compound & space group & system & theory & remark & result & measured \\
\hline
intermetallic NiIrPt$_4$Al$_8$ & P2/m, monoclinic & - & SCAN & - & D(E) averaged from about 0.4 eV below to about 0.4 eV above E$_F$ 0.241 states/eV per atom & - \\
HfScCu2Si2 & P21/m & +2.4% biaxial strain in the (100) plane & vdW-DF-C09 & - & D(E) averaged from about 0.4 eV below to about 0.4 eV above E$_F$ 0.450 states/eV per atom & - \\
iron nitride FeN & I4/mmm, tetragonal & - & WC & - & D(E) averaged from about 0.4 eV below to about 0.4 eV above E$_F$ 1.154 states/eV per atom; largest local spin magnetic moment μ$_{spin}$ 1.940 μ_B & - \\
C6 Mo2 Si3 V1 & P3m1, trigonal & - & PBEsol & doubtful: the average over energy may be far from the value at the Fermi level itself, and can even change the other way & D(E) averaged from about 0.4 eV below to about 0.4 eV above E$_F$ 0.447 states/eV per atom & - \\
Co2 Ge1 Mo1 Si2 Ti3 & Pm, monoclinic & - & PBEsol & - & D(E) averaged from about 0.4 eV below to about 0.4 eV above E$_F$ 0.573 states/eV per atom & - \\
intermetallic NbW & P4/mmm, tetragonal & - & r²SCAN & - & D(E) averaged from about 0.4 eV below to about 0.4 eV above E$_F$ 0.699 states/eV per atom; configurational energy (Fd$\bar{3}$m ordering taken as zero) 18.24 meV/atom & - \\
Mn3 N1 P1 & Cmcm, orthorhombic & spins ferromagnetic & HSE12 & - & D(E) averaged from about 0.4 eV below to about 0.4 eV above E$_F$ 0.183 states/eV per atom; spin polarisation of the electronic states near the Fermi level 76.33 %; largest local spin magnetic moment μ$_{spin}$ 4.238 μ_B & - \\
Po1 Y1 & R$\bar{3}$m, rhombohedral & - & TM & - & D(E) averaged from about 0.4 eV below to about 0.4 eV above E$_F$ 0.649 states/eV per atom & - \\
Rh$_{2}$USi$_{2}$ & Fmmm & +0.75% biaxial strain in the (110) plane & PBEsol+SOC & - & D(E) averaged from about 0.4 eV below to about 0.4 eV above E$_F$ 1.313 states/eV per atom; largest local spin magnetic moment μ$_{spin}$ 1.339 μ_B; max. abs. orbital moment on a single atom 2.069 μ_B & unstrained Rh2USi2 (ThCr2Si2 type, I4/mmm): ordered moment 1.95 μB (for U) \\
ordered In$_3$P$_{0.5}$Sb$_{1.5}$Bi & Cm, monoclinic & +2% uniaxial strain along [001] & rev-vdW-DF2 & - & D(E) averaged from about 0.4 eV below to about 0.4 eV above E$_F$ 0.112 states/eV per atom & - \\
intermetallic PdPtAu$_7$ & P$\bar{3}$1m, trigonal & - & MS2 & - & D(E) averaged from about 0.4 eV below to about 0.4 eV above E$_F$ 0.408 states/eV per atom & - \\
nickel silicide Ni$_5$Si & Pmmn, orthorhombic & spins ferromagnetic & PBEsol & - & D(E) averaged from about 0.4 eV below to about 0.4 eV above E$_F$ 1.245 states/eV per atom; spin polarisation of the electronic states near the Fermi level -4.22 %; largest local spin magnetic moment μ$_{spin}$ 0.060 μ_B & - \\
ordered Sc$_{4.5}$Al$_{1.5}$N & P$\bar{3}$m1, trigonal & +1.5% biaxial strain in the (0001) plane & PBEsol & - & D(E) averaged from about 0.4 eV below to about 0.4 eV above E$_F$ 0.774 states/eV per atom; elastic strain energy 5.267 meV/atom; average in-plane stress (tensile positive) 3.095 GPa & - \\
Fe2Pd8Ga & C2/m & - & vdW-DF & - & D(E) averaged from about 0.4 eV below to about 0.4 eV above E$_F$ 0.709 states/eV per atom; spin polarisation of the electronic states near the Fermi level -47.69 %; largest local spin magnetic moment μ$_{spin}$ 3.117 μ_B & - \\
Sr4Sc2C & I41/amd & at 3 GPa & r²SCAN & - & D(E) averaged from about 0.4 eV below to about 0.4 eV above E$_F$ 1.752 states/eV per atom & - \\
Hf2 S2 Sn1 Te6 Ti1 & P2/m, monoclinic & - & r2SCAN+rVV10 & - & D(E) averaged from about 0.4 eV below to about 0.4 eV above E$_F$ 0.304 states/eV per atom & - \\